Within r²SCAN, PdPbCl6 in R-3m (remark: without LO-TO splitting) is found to have a highest zone-center phonon frequency of 321 cm-1.

NaRbSeO₄ in I-4 was studied in SevenNet-0 (machine-learned potential) (remark: without LO-TO splitting), where its highest zone-center phonon frequency equals 816 cm-1.

BaCrF₆ in R-3m (-1% biaxial strain in the (0001) plane) was studied in r²SCAN (remark: without LO-TO splitting), where its highest zone-center phonon frequency equals 625 cm-1.

Within r²SCAN, InSnP in F-43m (remark: doubtful; without LO-TO splitting) is found to have a highest zone-center phonon frequency of 91 cm-1.

Ta2NiIrPt2Zn2 in C222 (-1.6% biaxial strain in the (001) plane) was studied in r²SCAN (remark: without LO-TO splitting), where its highest zone-center phonon frequency equals 238 cm-1.

Within GGA-PBEsol, RbAlPH in P6₃mc (+3% biaxial strain in the (0001) plane) (remark: without LO-TO splitting) is found to have a highest zone-center phonon frequency of 1650 cm-1.

CrRu5 in Cmmm was studied in r²SCAN (remark: without LO-TO splitting), where its highest zone-center phonon frequency equals 242 cm-1.

ZrNiAgAl in P-6m2 was studied in EAM (force field) (remark: without LO-TO splitting), where its highest zone-center phonon frequency equals 273 cm-1.